DFT results

crystal; symmetry; system; theory; remark; result
non-crystalline In-Ga oxide of metal composition In:Ga = 2:1; -; "O atom (neighbours Ga at 1.95 Å (which has 4 O), In at 2.23 Å (6 O), In at 2.24 Å (5 O), In at 2.35 Å (6 O); 2.42 Å from the defect) at an O vacancy (charge 0; the missing O was bonded to 2 In and 1 Ga; nearest metals In at 1.9 Å, In at 2.1 Å, Ga at 2.2 Å, In at 3.6 Å and In at 3.6 Å)"; LAK on r2SCAN geometries; "such values missed their lab check; a learned potential made the glass; it may ionize in a larger cell"; "quadrupole coupling C_Q of ¹⁷O -2.24 MHz; field-gradient asymmetry η 0.71"
rutile TiO2; P42/mnm; Os on Ti's site, net spin 1 μB at charge -1 and 0 μB at charge -2; r²SCAN; "the spin is unsure; depends on the cell's size; the host also self-traps holes; such values missed their lab check"; emission width at 0 K (hole capture at charge -2) 0.38 eV
monoclinic HfO2; P21/c; Sr–Li complex (Sr_{Hf}–Li_{i}), charge 0, spin 1/2, about C1 symmetry, nucleus: Hf with 7 O at 2.02 to 2.21 Å, 2.2 Å from the atom with the most spin; DD-PBE0 on HSE06 geometries; "this charge is never the stable one; the isotropic part lacks core polarization"; "isotropic ¹⁷⁷Hf hyperfine coupling a -8.83 MHz; axial ¹⁷⁷Hf hyperfine coupling b (A∥ = a + 2b) -0.34 MHz"
Mo/o-Hf0.5Zr0.5O2/Mo stack in short circuit ((001)-oriented Pca2_1 film, (110)-oriented metal); -; 8 cation planes thick, ordered alloy, bcc Mo strained to fit the film, abrupt single-domain model, polarization counted from cubic fluorite, with 1 O removed for each outermost cation at its top interface, polarized away from the top interface; r2SCAN+rVV10; not checked against measurements; out-of-plane electric field in the film (negative if it opposes the polarization) 1.8 MV/cm